{"formula": "rhombohedral Al4C3", "sg": "R-3m", "case": "-0.5% uniaxial strain along [1-100]", "xc": "DSH", "theoretical lowest direct band-gap energy E_dir [eV]": 3.065}
{"formula": "ordered BaCaSi₀.₅Ge₀.₅Te₄", "sg": "Pm", "xc": "GW (G0W0@r2SCAN)", "theoretical lowest direct band-gap energy E_dir [eV]": 1.865}
{"formula": "ScGaN2", "sg": "C2/m", "case": "on the lattice of ScInN2", "xc": "LDA", "theoretical lowest direct band-gap energy E_dir [eV]": 0.839}
{"formula": "ordered Mg₀.₄Hg₀.₄Zn₀.₂S", "sg": "R3m", "case": "-0.75% isotropic strain within the (11-20) plane", "xc": "GGA-PBEsol", "theoretical lowest direct band-gap energy E_dir [eV]": 0.505}
{"formula": "aluminum vanadate (AlVO₄)", "sg": "F-43m", "xc": "HSE12s", "theoretical lowest direct band-gap energy E_dir [eV]": 5.530}
{"formula": "C₂INO", "sg": "P-1", "xc": "HSE06+D3", "theoretical lowest direct band-gap energy E_dir [eV]": 3.539}
{"formula": "ordered Rb₀.₅K₀.₅LiSe", "sg": "P4mm", "xc": "vdW-DF-C09", "theoretical lowest direct band-gap energy E_dir [eV]": 2.618}
{"formula": "Ag2HgSnS3Se", "sg": "Cm", "case": "-2% uniaxial strain along [010]", "xc": "r²SCAN", "theoretical lowest direct band-gap energy E_dir [eV]": 0.202}
{"formula": "BaRuCdH₆", "sg": "Cm", "xc": "HSE06", "theoretical lowest direct band-gap energy E_dir [eV]": 2.365}
{"formula": "BaCd2O3", "sg": "P-3m1", "xc": "r²SCAN", "theoretical lowest direct band-gap energy E_dir [eV]": 1.572}
{"formula": "silicon carbide (SiC)", "sg": "P3m1", "xc": "r2SCANh", "theoretical lowest direct band-gap energy E_dir [eV]": 3.904, "lab value": "SiC (3C, F-43m): smallest direct gap = 6.0 eV (298 K)"}
{"formula": "NaAgF₆", "sg": "R-3m", "case": "at 1.5 GPa", "xc": "HSE06", "remark": "doubtful: two programs disagree under PBEsol", "theoretical lowest direct band-gap energy E_dir [eV]": 3.582}
{"formula": "BePb₂Zn₂Te₅", "sg": "R3m", "xc": "HSE06", "theoretical lowest direct band-gap energy E_dir [eV]": 1.166, "hole effective mass mh* harmonically averaged over directions [m_e]": 0.527}
{"formula": "BAl₄As₄Sb", "sg": "Imm2", "xc": "TASK", "theoretical lowest direct band-gap energy E_dir [eV]": 0.973}
{"formula": "InGa₅As₆", "sg": "P31m", "case": "uniaxial strain ε = +1.5% along [11-20]", "xc": "HSE06", "theoretical lowest direct band-gap energy E_dir [eV]": 0.889, "strain energy Es [meV atom⁻¹]": 1.880, "stress along the uniaxial loading direction (positive for tension) [GPa]": 1.684}
{"formula": "ZrSn₂S₄Se₂", "sg": "P3m1", "case": "+3% strain along [11-20], no Poisson relaxation", "xc": "r2SCAN+D3(BJ)", "theoretical lowest direct band-gap energy E_dir [eV]": 1.457}